Ag (Fm-3m) / PBE / ⟨v_F⟩: 13.91 10⁵ m/s / G_H: 27.94 GPa / VRH-averaged elastic modulus E: 76.09 GPa / elastic stiffness coefficient c11: 111.7 GPa / elastic stiffness coefficient c12: 81.56 GPa / elastic stiffness coefficient c44: 42.23 GPa [experiment: shear modulus = 28 GPa (approximate), Young's modulus = 83 GPa (polycrystal, annealed, commercial purity), C11 = 124 GPa (fcc, 298 K), C12 = 93.4 GPa (A1, single crystal, 298 K, adiabatic), C44 = 46.1 GPa (single crystal)]